DFT results

According to harmonic transition-state theory on optB88-vdW//rev-vdW-DF2, the elementary step Ta(N(CH3)2)5(NH3)(ads) → Ta(N(CH3)2)5(NH2)(ads) + H(ads) on N-terminated ε-TaN(10-11) (remark: the same calculation in rev-vdW-DF2 missed its lab check on barriers; further bonds break past the saddle) has a log10 of the forward rate constant in s⁻¹ (200 °C) of 4.6, a log10 of the forward rate constant in s⁻¹ (300 °C) of 6.0, a log10 of the forward rate constant in s⁻¹ (400 °C) of 7.0 and a log10 of the backward rate constant in s⁻¹ (300 °C, per site at unit coverages) of -9.5.
At the r2SCAN with a full core hole level, an O atom (neighbours Ga at 1.86 Å (which has 5 O), Ga at 1.90 Å (5 O), In at 2.09 Å (5 O)) in amorphous In-Ga mixed oxide with a molar In-to-Ga ratio of 1:2 (quenched sample no. 8, free of defects, convolved with a 1 eV broadening function, energies calibrated on the observed peak of ZnO) (remark: such values missed their lab check; a learned potential made the glass) shows an onset of the O K-edge absorption (where the cross-section reaches 0.25 Mb) of 532.36 eV, a centroid of the O K-edge absorption (over 528 to 548 eV) of 539.01 eV, a peak energy of the O K-edge absorption (1st of 4 peaks) of 534.1 eV, a peak energy of the O K-edge absorption (2nd of 4 peaks) of 537.0 eV, a peak energy of the O K-edge absorption (3rd of 4 peaks) of 540.2 eV and a peak energy of the O K-edge absorption (4th of 4 peaks) of 546.7 eV.
At the HSE06 on r2SCAN geometries level, an O atom (bonded to 2 In and 2 Zn; 3.71 Å from the defect) at an O vacancy (charge 0; the missing O was bonded to 2 In and 2 Zn; nearest metals Zn at 1.7 Å, In at 1.9 Å, In at 2.3 Å, Zn at 2.3 Å and Zn at 2.9 Å) in amorphous In-Zn oxide (In:Zn = 1:5) (remark: such values missed their lab check; a learned potential made the glass; it may ionize in a larger cell) shows a quadrupole coupling C_Q of ¹⁷O of -2.67 MHz.
At the r2SCAN ΔSCF on r2SCAN+rVV10 geometries level, a C atom (in C11H20O2; bonded to 3 H and C; one of 6 alike) of reacted 2,2,6,6-tetramethyl-3,5-heptanedione (enol) (turned into C12H23O2 (with CH3 from the slab, on Si)) on amorphous SiO2 with 2.1 OSiMe3 and 2.1 OH per nm² (coverage 0.69 per nm²) (remark: not checked against measurements; one small patch, and a learned potential made the glass; the surface is metastable, as it has a lower form; other products may be lower) shows a core-level C 1s binding-energy shift (relative to C bonded to 3 H and C in gaseous Hthd, a mean over 6 such atoms) of -0.99 eV, an initial-state part of the C 1s shift (relative to C bonded to 3 H and C in gaseous Hthd, a mean over 6 such atoms) of -0.50 eV and a final-state (screening) part of the C 1s shift (relative to C bonded to 3 H and C in gaseous Hthd, a mean over 6 such atoms) of -0.49 eV.
According to r2SCAN+rVV10, the band of the Mo-C stretch of C bonded to three Mo and O (one mode per cell) at the reacting site after the step Ru(dmbd)(CO)3 → Ru(dmbd)(CO)2* + CO* (dmbd = 2,3-dimethylbutadiene) on bare molybdenum (110) substrate (1.1 nm² surface cell) (remark: such values missed their lab check in r2SCAN+rVV10; the product may have lower forms) has a harmonic wavenumber of 413 cm-1 and a harmonic wavenumber with D in place of H of 413 cm-1.
According to r2SCAN on HSE06 geometries, Be on B's site next to Be on B's site in h-BN in P63/mmc (at the measured lattice, charge +1, spin 3/2, about C1 symmetry, nucleus: N with 1 B at 1.43 Å and 2 Be at 1.58 to 1.62 Å, with the most spin) (remark: in a test radical the isotropic part was over 25% off the all-electron value) has an isotropic ¹⁴N hyperfine coupling a of 14.6 MHz and an axial ¹⁴N hyperfine coupling b (A∥ = a + 2b) of 11.1 MHz.
At the transition-state theory on rev-vdW-DF2//r2SCAN+rVV10 level, the reaction Ga(C2H5)3(g) → Ga(C2H5)2* + C2H5* (dissociative adsorption) at the two atoms of one dimer (bare As and bare As) on clean AlAs(001)-c(4×4)β surface (dimer at the centre of its block, simulation cell of 1.28 nm²) (remark: r2SCAN+rVV10 missed its lab check on barriers) shows a log10 of the rate constant of crossing the barrier in s⁻¹ (from the adsorbed state, 400 °C) of 3.5, a log10 of the rate constant of crossing the barrier in s⁻¹ (from the adsorbed state, 550 °C) of 5.1 and a log10 of the rate constant of crossing the barrier in s⁻¹ (from the adsorbed state, 700 °C) of 6.3.
According to DFT-r2SCAN, a vacancy–calcium defect pair (V_{Ga}–Ca_{Ga}) in wurtzite GaN in P63mc, hexagonal (N↑ − N↓ equivalent to 0 μB at q = 0 and 1 μB at q = -1) (remark: a lower electronic state was found; such barriers missed their lab check, and real ones can be far lower) has a classical capture barrier from the configuration-coordinate curves (electron capture at charge 0) of 0.03 eV, a Marcus capture barrier (electron capture at charge 0) of 0.05 eV, a classical capture barrier from the configuration-coordinate curves (hole capture at charge -1) of 0.12 eV and a Marcus capture barrier (hole capture at charge -1) of 0.03 eV.
At the DFT-r2SCAN level, an O atom (bonded to 4 Zn; 3.86 Å from the defect) at an O vacancy holding one H (charge +1; as H on metal; the missing O was bonded to 5 Zn; nearest metals Zn at 2.1 Å, Zn at 2.1 Å, Zn at 2.4 Å, Zn at 2.4 Å and Zn at 2.8 Å) in amorphous Ga-Zn mixed oxide with a molar Ga-to-Zn ratio of 1:5 (remark: not checked against measurements; a learned potential made the glass; without the cell's charged background, about 0.2 eV higher per unit of positive charge; with the core hole its sign may differ) shows an initial-state O 1s binding-energy shift (relative to its element's mean in the defect-free film) of -0.76 eV and an initial-state O 1s binding-energy shift (relative to the same atom without the defect) of 0.07 eV.
At the r2SCAN on HSE06 geometries level, a substitutional iron impurity at the hafnium site in zircon-type HfO4Si (charge +1, spin 7/2, about C1 symmetry, nucleus: Si with 4 O at 1.60 to 1.66 Å, 3.32 Å from the atom with the most spin) (remark: the isotropic part lacks core polarization) shows an isotropic ²⁹Si hyperfine coupling a of 5.65 MHz and an axial ²⁹Si hyperfine coupling b (A∥ = a + 2b) of -0.32 MHz.
At the TASK on r2SCAN geometries level, GaN (space group P63mc) doped with 2.7×10²¹ cm⁻³ Sn (6.25% of the N sublattice) (periodically repeated neutral dopants, lattice constants fixed at the undoped r2SCAN values, no SOC) (remark: not checked against measurements) shows a calculated mean energy of the lowest minority-spin impurity band in the gap (above the valence band edge) of 1.09 eV, a calculated bottom of the lowest minority-spin impurity band in the gap (above the valence band edge) of 0.50 eV, a calculated top of the lowest minority-spin impurity band in the gap (above the valence band edge) of 1.38 eV, a filling of the lowest minority-spin impurity band in the gap of 100 %, a share on Sn of the lowest minority-spin impurity band in the gap of 35 % and a share on Sn's neighbors of the lowest minority-spin impurity band in the gap of 31 %.
According to DFT-r2SCAN, an ordered alloy with Mo on 1 of 16 Ru sites in Ru in P63/mmc (neutral Ru15Mo cell of symmetry P-6m2, in tension along [0001], other stresses relaxed) has a true tensile stress (at 11% tensile strain) of 44.3 GPa, a true tensile stress (at 11.4% tensile strain) of 43.9 GPa, a true tensile stress (at 11.8% tensile strain) of 43.4 GPa and a true tensile stress (at 12.5% tensile strain) of 42.0 GPa.
According to DFT-HSE06, Si_i near the SiO2/Si3N4 interface (on the amorphous Si3N4 side of interface 1 at 2.3 Å, 2 N neighbours in the +2 state and 1 N + 3 Si in the -2 state) (remark: one site in one model; its rebonding leaves an atom further out short of a bond) has a net spin moment (charge state +1) of 1 μB, a length of the Si atom's shortest bond, to N (charge state +1) of 1.772 Å, an intrinsic atomic orbital (IAO) charge of the Si atom (charge state +1) of 0.74 e and a largest Hirshfeld spin of one atom, on Si (charge state +1) of 0.36 μB.
At the RPBE on rescaled r2SCAN geometries level, (111) cleavage with Os replacing Ir atoms at the fracture plane in Ir in Fm-3m, cubic (Γ_Os = 3.91 nm⁻² (1 per 4 primitive 2D cells), cell charge q = 0, cleaved between atomic planes spaced by 2.22 Å) (remark: not checked against measurements) shows a relaxed work of separation (both faces together) of 4.33 J/m².
At the r2SCAN+rVV10 level, the reaction O-H* + Al2Cl6 → O-Al2Cl5* + HCl (first ligand exchange) on hydroxylated Al2O3(0001) of the α phase, with 15.3 bridging OH groups per nm² (cell area 1.37 nm²) shows a zero-point correction to the activation barrier (from the adsorbed state) of -0.14 eV and a zero-point correction to the transition-state energy (relative to the separated reactants) of -0.09 eV.
According to r2SCAN+rVV10, t-phase Hf0.5Zr0.5O2 (P42/nmc) with 6.25% Mg (cation-site basis) and 3.12% compensating O vacancies (O-site basis) (epitaxial constraint: polar phase (111), biaxial strain -2%, orientation of lowest energy for this phase, 1 SQS, Hf15Zr15Mg2O62) (remark: the tetragonal cell is distorted, and is tetragonal only on average) has a density of 7.967 g/cm³ and an effective polar phonon frequency of 231 cm-1.